Calculated properties

V_As near the HfO2/InAs(001) interface (In-terminated InAs), 5.0 Å into the InAs from interface 1, the upper cation-terminated (001) face of InAs against HfO2, at a site bonded to 4 In, Fermi level at the VBM of InAs, against grey As by DFT-HSE06 (remark: one site in one model; not checked against measurements) => formation energy for a defect charge of +3 1.95 eV, formation energy for a defect charge of +2 2.29 eV, formation energy for a defect charge of +1 2.02 eV, formation energy for a defect charge of 0 2.83 eV, formation energy for a defect charge of -1 3.35 eV, formation energy for a defect charge of -2 4.45 eV